Calculated properties

perovskite GdTiO₃, gap: own, wavelength: 193, period: 100, width: 30, height: 150 by Meep, on r²SCAN+rVV10 -> WGP extinction ratio at 193 nm 24.8 dB, WGP transmittance at 193 nm 33 %
AgCuSnTe₃ (space group #9) by r²SCAN+rVV10 -> compression modulus 49 GPa
Ir₄Si₅ (space group #11) by r2SCAN -> compression modulus 218 GPa
MgGa₂SnN₄ (space group #7) by HSE06 -> calculated VBM–CBM gap 2.59 eV